DFT results

| Formula | Symmetry | Case | Functional | Remark | Result |
|---|---|---|---|---|---|
| GaIn2Hf | I-4m2 | - | r2SCAN+SOC | - | D(E) averaged from about 0.2 eV below to about 0.2 eV above EF 0.304 states/eV per atom; mean carrier speed at the Fermi energy 7.431 10⁵ m/s |
| Cu3Mo | Pmm2 | - | DFT-PBEsol | - | D(E) averaged from about 0.2 eV below to about 0.2 eV above EF 0.623 states/eV per atom; mean carrier speed at the Fermi energy 3.053 10⁵ m/s; orientationally averaged unscreened plasma frequency 4.714 eV; product of resistivity and electron mean free path, averaged over directions 11.29 10⁻¹⁶ Ω m² |
| Sr2LaNi | P4mm | on the lattice of Ca2LaNi | DFT (LDA) | - | D(E) averaged from about 0.2 eV below to about 0.2 eV above EF 0.859 states/eV per atom; mean carrier speed at the Fermi energy 2.552 10⁵ m/s |
| Al4Ni | R-3m | - | HISS | - | D(E) averaged from about 0.2 eV below to about 0.2 eV above EF 0.271 states/eV per atom |
| LiPt5 | P4/mmm | - | HSEsol | - | D(E) averaged from about 0.2 eV below to about 0.2 eV above EF 0.873 states/eV per atom |
| SnCu3 | P63/mmc | (11-20) in-plane biaxial strain of -1.5% | DFT-r2SCAN | - | D(E) averaged from about 0.2 eV below to about 0.2 eV above EF 0.272 states/eV per atom; direction-averaged in-plane stress σip (positive for tension) -2.452 GPa |
| Pt2TaS2Se4 | P3m1 | - | HISS+SOC | - | D(E) averaged from about 0.2 eV below to about 0.2 eV above EF 0.205 states/eV per atom |
| PdRu7 | Im-3m | in the unit cell of Fe7Pd | HSEsol | - | D(E) averaged from about 0.2 eV below to about 0.2 eV above EF 1.116 states/eV per atom |
| Ni2TaSi2 | I4/mmm | - | HSE12s | - | D(E) averaged from about 0.2 eV below to about 0.2 eV above EF 0.240 states/eV per atom |
| VMoB4 | P6/mmm | - | AM05 | - | D(E) averaged from about 0.2 eV below to about 0.2 eV above EF 0.416 states/eV per atom |
| Nb2N | R-3m | - | DFT-r2SCAN | - | D(E) averaged from about 0.2 eV below to about 0.2 eV above EF 0.668 states/eV per atom; mean carrier speed at the Fermi energy 4.161 10⁵ m/s; orientationally averaged unscreened plasma frequency 5.178 eV; basal-plane Drude plasma energy ħω_p 4.908 eV; Drude plasma energy ħω_p along the c axis 5.679 eV; product of resistivity and electron mean free path, averaged over directions 9.066 10⁻¹⁶ Ω m² |
| BiAu3S4 | I-42m | - | DFT-r2SCAN | - | D(E) averaged from about 0.2 eV below to about 0.2 eV above EF 0.619 states/eV per atom |
| Pd2ZrLuSb2 | P-3m1 | in the unit cell of LaZrPd2Sb2 | DFT-PBEsol | - | D(E) averaged from about 0.2 eV below to about 0.2 eV above EF 0.616 states/eV per atom |
| AlZn2Mo | P4/mmm | - | r2SCAN+rVV10 | - | D(E) averaged from about 0.2 eV below to about 0.2 eV above EF 0.545 states/eV per atom; mean carrier speed at the Fermi energy 3.833 10⁵ m/s |
| SnHf2S4TeSe | Cm | +3.38% shear deformation between [100] and [010] | DFT (LDA) | - | D(E) averaged from about 0.2 eV below to about 0.2 eV above EF 0.230 states/eV per atom; E_strain 0.984 meV per atom; τ 0.388 GPa |
| InGa3NAs3 | Pm | +3% biaxial strain in the (010) plane, other dimensions held | DFT-PBEsol | - | D(E) averaged from about 0.2 eV below to about 0.2 eV above EF 0.083 states/eV per atom; E_strain 20.75 meV per atom; direction-averaged in-plane stress σip (positive for tension) 5.031 GPa |
| TaBa2O4 | I4/mmm | pressure: 2 GPa | TM | - | D(E) averaged from about 0.2 eV below to about 0.2 eV above EF 0.291 states/eV per atom |
| RuNiIr | I4mm | - | DFT-HSE06 | - | D(E) averaged from about 0.2 eV below to about 0.2 eV above EF 0.735 states/eV per atom; mean carrier speed at the Fermi energy 5.733 10⁵ m/s |
| Zn5Ga | P-3m1 | in the unit cell of GaAl5 | DFT-HSE06 | - | D(E) averaged from about 0.2 eV below to about 0.2 eV above EF 0.298 states/eV per atom |
| ordered ZrS0.5Se0.5Te | P3m1 | - | HSE06+D3(BJ) | - | D(E) averaged from about 0.2 eV below to about 0.2 eV above EF 0.179 states/eV per atom |
| AgZrGe2 | P4/nmm | - | DFT-HSE06 | doubtful: the k-mesh, or the interpolation on it, may be too coarse | D(E) averaged from about 0.2 eV below to about 0.2 eV above EF 0.390 states/eV per atom |
| IrFe4 | I4/m | +2% axial strain in the [110] direction | DFT-HSE06 | - | D(E) averaged from about 0.2 eV below to about 0.2 eV above EF 0.350 states/eV per atom; spin polarisation near the Fermi level -35.51 %; largest single-site spin moment (m_max) 3.222 μ_B; E_strain 2.340 meV per atom; σ_uniaxial (tensile > 0) 2.980 GPa |
| Mn2N | P63/mmc | (0001) biaxial strain, ε∥ = +3.6%, ε⊥ = 0 | TPSS | - | D(E) averaged from about 0.2 eV below to about 0.2 eV above EF 0.926 states/eV per atom; E_strain 47.50 meV per atom; direction-averaged in-plane stress σip (positive for tension) 22.65 GPa |
| BaAl2H2 | P-3m1 | - | DFT-r2SCAN | - | D(E) averaged from about 0.2 eV below to about 0.2 eV above EF 0.055 states/eV per atom |
| ScRhCu2 | I4/mmm | - | MS2 | - | D(E) averaged from about 0.2 eV below to about 0.2 eV above EF 0.300 states/eV per atom; mean carrier speed at the Fermi energy 4.787 10⁵ m/s |
| Zr4W | I4/m | on the lattice of Ta4W | r2SCAN+SOC | - | D(E) averaged from about 0.2 eV below to about 0.2 eV above EF 1.038 states/eV per atom |
| InKSi | P-6m2 | in the unit cell of KGaSi | DFT (LDA) | - | D(E) averaged from about 0.2 eV below to about 0.2 eV above EF 0.208 states/eV per atom; mean carrier speed at the Fermi energy 3.717 10⁵ m/s |
| Al3Ta2Hf2 | P6/mmm | - | DFT (LDA) | - | D(E) averaged from about 0.2 eV below to about 0.2 eV above EF 0.724 states/eV per atom |
| Sn2Ni3Cu3 | Fmmm | (100) in-plane biaxial strain of +1.5% | OFR2 | - | D(E) averaged from about 0.2 eV below to about 0.2 eV above EF 0.578 states/eV per atom |
| PdNb | P4/nmm | - | MS-PBEl | - | D(E) averaged from about 0.2 eV below to about 0.2 eV above EF 0.722 states/eV per atom; mean carrier speed at the Fermi energy 3.908 10⁵ m/s |
| Heusler InPd2Hf | - | - | DFT-PBEsol | - | D(E) averaged from about 0.2 eV below to about 0.2 eV above EF 0.580 states/eV per atom; mean carrier speed at the Fermi energy 4.606 10⁵ m/s; VRH shear modulus G 40.57 GPa; Young's modulus (Voigt–Reuss–Hill average) 112.5 GPa; C11 186.0 GPa; C12 154.8 GPa |
| Ru2MoMg | P4/mmm | - | PBEsol+SOC | - | D(E) averaged from about 0.2 eV below to about 0.2 eV above EF 0.523 states/eV per atom; mean carrier speed at the Fermi energy 3.741 10⁵ m/s |